Calculated properties

Formula & Space group & System & Functional & Remark & Result \\
\hline
CdHg$_4$Se$_3$Te$_2$ & Cm & neutral Te monovacancy (next to 2 Cd and 2 Hg), 30-atom supercell, referenced to the pure elements & hybrid DFT (HSE06) & doubtful: it includes the strain energy of another functional's geometry & E$_{form}$ 1.66 eV \\
(11-20) SrNiGe$_2$ surface & R-3m & t$_{film}$ = 6.0 Å & BEEF-vdW & - & WF 3.54 eV \\
(11-20) RuRh$_2$Pd surface & R-3m & t$_{film}$ = 4.0 Å & r2SCAN+SOC & - & theoretical band-gap energy 0.00 eV \\
MgSc$_2$Zn & P4mm & - & mBEEF & - & density of states N(E) averaged over approximately E$_F$ ± 0.4 eV 0.897 states/eV per atom \\
Yb5Sn3 & I4/mcm & - & DFT (r2SCAN) & - & lattice parameter a 7.988 angstrom; lattice parameter c 14.81 angstrom \\
Co$_2$Pt$_2$NiAl & C2/m & - & MACE-MPA-0 (machine-learned potential) & - & formation energy from the elements -0.32 eV per atom \\
Nb$_5$C$_4$N & R-3m & substitutional Se on the N site, sublattice concentration 1/4 & r2SCAN+D3(BJ) & - & density of states N(E) averaged over approximately E$_F$ ± 0.4 eV 0.357 states/eV per atom \\
MgPd5Zn2 & I4/mmm & (100) surface, 8.2 Å film & BEEF-vdW & - & WF 4.65 eV \\